Simulation summary

Formula; Symmetry; Method; Result; experiment
GdNdH₂Cl₄; P6̄m2; r²SCAN+rVV10 shifted to the HSE06 gap; "RI at 589 nm (polarization ⊥ c) 1.99; refractive index for 589 nm light polarised parallel to the c-axis 1.85"; -
Ir₂TbB₂; Fddd; r2SCAN; "stiffness matrix element C44 43.1 GPa; stiffness matrix element C55 103 GPa; stiffness matrix element C66 77.2 GPa"; -
AuTmGe; P6₃mc; r2SCAN; "principal EFG component Vzz at the Ge site 4.64 ×10²¹ V/m²; EFG asymmetry parameter η at the Ge site 0.00; absolute value of eQV_zz/h at the germanium nucleus 22.0 MHz; highest zero-field quadrupole resonance frequency of the Ge nuclei 3.67 MHz"; -
Ga₂Na₂TeSe₃; C2; r²SCAN+rVV10; "electron effective mass along [010] 0.23 m_e; me* (2° from [101̄]) 0.24 m_e; electron m* at 22° relative to the a–b plane normal 0.26 m_e"; -
Ir₂RhMg; Imm2; r2SCAN; "unscreened Drude plasma frequency ħω_p 5.63 eV; minimum principal-axis bare plasma energy ħω_p,min 3.68 eV; −Re(ε)/Im(ε) at a wavelength of 633 nm 0.24; opaque-surface solar absorptance α_sol 32 %; daylight transmittance of a 10 nm film 13 %; spectral width of the indefinite-permittivity range 0.00 eV"; -
Bi₂MgTiO₆ (bismuth magnesium titanate); R3; r²SCAN shifted to the HSE06 gap; "RI at 589 nm (polarization ⊥ c) 2.48; refractive index for 589 nm light polarised parallel to the c-axis 2.37"; -
NbBaRbS₄; P2₁/m; r²SCAN+rVV10; "pressure derivative of the band gap -40.5 meV/GPa; calculated band gap volume deformation potential 0.71 eV; calculated direct band gap deformation potential ∂Eg,dir/∂ln V 0.17 eV; modulus of hydrostatic compression 17.5 GPa"; -
Tl₂TeI₂Cl₄; I4/m; r²SCAN with spin–orbit coupling; "valence-band spin splitting 0.00 meV; k-linear spin-splitting coefficient of the valence band 0.00 eV Å; conduction-band spin splitting 0.00 meV; spin-splitting coefficient α for conduction electrons 0.00 eV Å"; -
γ-indium(II) selenide; -; r²SCAN+rVV10; bulk modulus B 28 GPa; bulk modulus 24 GPa (γ, single crystal, single-crystal XRD)
ScTiB4; Immm; r2SCAN; "number of electrons in occupied 3d states per Sc atom 1.9; Sc 3d-band center vs. EF (occupied states) -2.91 eV; number of electrons in occupied 3d states per Ti atom 2.8; Ti 3d-band center vs. EF (occupied states) -2.29 eV; number of electrons in occupied 2p states per B atom 2.6; B 2p-band center vs. EF (occupied states) -4.07 eV"; -
AlNbO₄ (aluminum orthoniobate); C2/m; HSE06; calculated VBM–CBM gap 4.5 eV; -
AlCoCuO₄; P4₁22; HSE06; "largest unsigned sphere-projected magnetic moment among cobalt sites 2.46 Bohr magnetons; largest unsigned sphere-projected magnetic moment among copper sites 1.06 Bohr magnetons; largest unsigned sphere-projected magnetic moment among oxygen sites 0.24 Bohr magnetons"; -
Pa2TeO8; C2/m; r²SCAN shifted to the HSE06 gap; "direct absorption onset at α = 1 μm⁻¹ 4.32 eV; calculated absorption onset relative to the band gap 0.62 eV; direct absorption onset at α = 10 μm⁻¹ 4.67 eV; α_dir(589 nm) 0.00 per μm; theoretical maximum power conversion efficiency of a 0.5 μm thick solar cell from direct absorption 0.0 %"; -
Co₃CuS₈; R3̄; r2SCAN; "Bader volume averaged over Cu sites 10.6 Å³; Bader volume averaged over Co sites 9.8 Å³; Bader volume averaged over S sites 16.7 Å³"; -
CuCaSi₂; Cmcm; r2SCAN; "Bader volume averaged over Ca sites 13.1 Å³; Bader volume averaged over Cu sites 15.7 Å³; Bader volume averaged over Si sites 20.5 Å³"; -
Fr2NiVS4; Fddd; r²SCAN+rVV10; volume per atom 29 Å3/atom; -